Calculated properties

CuRhS2 (R3m, No. 160) by DFT (r2SCAN) => single-crystal elastic constant C11 170 GPa, single-crystal elastic constant C12 75.1 GPa, single-crystal elastic constant C13 92.5 GPa, single-crystal elastic constant C33 239 GPa, single-crystal elastic constant C44 42.6 GPa, single-crystal elastic constant C14 -1.0 GPa
BiMg2CrO6 (Cmcm, No. 63) by r²SCAN+U => single-crystal elastic constant C44 25.4 GPa, single-crystal elastic constant C55 18.9 GPa, single-crystal elastic constant C66 23.7 GPa
Fe4Rh2Ir3 (C2/m, No. 12) by DFT (r2SCAN) => single-crystal elastic constant C44 163 GPa, single-crystal elastic constant C55 94.0 GPa, single-crystal elastic constant C66 160 GPa, single-crystal elastic constant C15 39.4 GPa, single-crystal elastic constant C25 -17.1 GPa, single-crystal elastic constant C35 -37.7 GPa
Hf3NbIn2 (Cmmm) by DFT (r2SCAN) => single-crystal elastic constant C44 75.7 GPa, single-crystal elastic constant C55 94.2 GPa, single-crystal elastic constant C66 32.1 GPa